DFT results

formula  space group  system  method  remark  ω_max(Γ) [1/cm]
tetragonal lithium aluminum fluoride (Li2AlF5)  P4/mmm, no. 123  -  PBEsol  without LO-TO splitting  806
tetragonal intermetallic Zr2Ag3  P4/nmm, no. 129  biaxial ε∥ = -2%, (100) plane  PET-MAD-S 1.6 (machine-learned potential)  without LO-TO splitting  206
rhombohedral AsAt3  R-3, no. 148  pressure: 6 GPa  r2SCAN+D3(BJ)  without LO-TO splitting  197
orthorhombic Sr2GeSe4  Ama2, no. 40  -  PBEsol  without LO-TO splitting  278
rhombohedral barium palladium hydride (BaPdH6)  R-3m, no. 166  in the unit cell of SrPdH6  PBEsol  without LO-TO splitting  1977
tetragonal intermetallic RhAg4  I4/m, no. 87  +2.4% strain applied along the [001] axis  HISS  without LO-TO splitting  169
monoclinic NaLi3B2F10  C2/m, no. 12  biaxial ε∥ = +0.5%, (001) plane  PET-OMat-S (machine-learned potential)  without LO-TO splitting  1048
trigonal scandium indium lead iodide (ScInPbI6)  P312, no. 149  -  LDA  without LO-TO splitting  202
orthorhombic Zn5S2Se3  Imm2, no. 44  +2.4% strain applied along the [010] axis  r2SCAN  without LO-TO splitting  319
tetragonal NaGaGeO4  I-4, no. 82  -  MACE-MPA-0 (machine-learned potential)  without LO-TO splitting  784
Pd4InGaAl4  C2/m  -  MACE-MPA-0 (machine-learned potential)  without LO-TO splitting  305
rhombohedral In4As3Sb  R3m, no. 160  biaxial ε∥ = -0.5%, (0001) plane  r2SCAN  without LO-TO splitting  220
CsNaPH  P3m1  -  SG4  without LO-TO splitting  2176
Si3C2  Cm  -0.8% biaxial strain in the (001) plane  MEAM (force field)  doubtful: it relaxed to a cell whose proportions differ from the given one's by over 8%; without LO-TO splitting  1461
GaAl3P3N  Amm2  -  MACE-MPA-0 (machine-learned potential)  without LO-TO splitting  545
rhombohedral copper tin chloride (Cu2SnCl6)  R3, no. 146  -  rVV10  without LO-TO splitting  271
cubic intermetallic MgPtCuIn  F-43m, no. 216  -  HSE06  without LO-TO splitting  251
orthorhombic Ca2PF  Pmmn, no. 59  biaxial ε∥ = +1%, (001) plane  r2SCAN  without LO-TO splitting  338
tetragonal calcium mercury zinc selenide (CaHg2Zn2Se5)  I-4m2, no. 119  -  PBEsol  without LO-TO splitting  265
tetragonal potassium lithium iridium chloride (K2LiIrCl6)  I4/m, no. 87  in the unit cell of Rb2LiIrCl6  HSE12s  without LO-TO splitting  332
ZrRuTe  F-43m  -  PBEsol  without LO-TO splitting  215
Rb2HOBr  P21/m  +1% uniaxial strain along [001]  PBEsol  without LO-TO splitting  3638
monoclinic In3AlP3Bi  Cm, no. 8  -  PET-OMat-S+D3(BJ) (machine-learned potential)  without LO-TO splitting  396
tetragonal magnesium vanadium oxide (Mg4VO5)  I4/m, no. 87  -  r2SCAN  not the ground state; without LO-TO splitting  560
InAl7As5Bi3  R3m  -  r2SCAN  without LO-TO splitting  373
monoclinic niobium zinc iodide (NbZnI4)  C2/m, no. 12  -  rVV10  without LO-TO splitting  203
CaAuAlSi2  I-4m2  -  MACE-MPA-0 (machine-learned potential)  doubtful: it relaxed to a cell whose proportions differ from the given one's by over 8%; without LO-TO splitting  397
rhombohedral CaAgSeCl  R-3m, no. 166  (0001) biaxial strain, ε∥ = +3%, ε⊥ = 0  r2SCAN+D3(BJ)  without LO-TO splitting  241
Ta2Pd  P4/nmm  +0.75% shear strain between [001] and [100]  PBEsol  without LO-TO splitting  191
tetragonal Sc4SiSe3  I4/mmm, no. 139  -2% strain applied along the [100] axis  PET-OMAD-S (machine-learned potential)  without LO-TO splitting  368
MnCu2SiS4  Pmn21  -  r2SCAN  without LO-TO splitting  513
trigonal zinc cadmium telluride (ZnCd3Te4)  P3m1, no. 156  -  PET-OMAD-S+D3(BJ) (machine-learned potential)  without LO-TO splitting  191